1. W3Mo13 [Amm2]: r2SCAN meta-GGA energy of formation 0.00 eV per atom
2. Ti1 W1 [Cmmm, No. 65], (111) surface: r2SCAN meta-GGA work function 4.60 eV
3. 1L MoS2 on a Pt(111) electrode: r²SCAN+rVV10 with HSE06 band edges (remark: this method failed a lab check: a barrier's change between two contacts, against spectra) electron barrier 0.896 eV, hole barrier 1.18 eV
4. tetragonal MoO2(100) on cubic Li2O(111), fit 2: r²SCAN+rVV10 (remark: this method failed a lab check: work of separation) work of separation 0.538 J/m²
5. AgIr/a-Al2O3 interface: r2SCAN meta-GGA (remark: a learned potential made the glass) work function of the parted electrode 4.12 eV, unrelaxed work of separation 0.694 J/m²
6. hexagonal HfB2(0001) on hexagonal BaNiO3(10-10): r²SCAN+rVV10 (remark: this method failed a lab check: work of separation) work of separation 4.03 J/m²
7. Al1 Mn1 Pt1 [P6_3/mmc, No. 194]: r2SCAN meta-GGA energy of formation -0.83 eV per atom
8. 6H SiC(0001)B covered by orthorhombic InS(101): r²SCAN+rVV10 with HSE06 band edges valence offset (film less substrate) 0.621 eV, conduction offset (film less substrate) -0.405 eV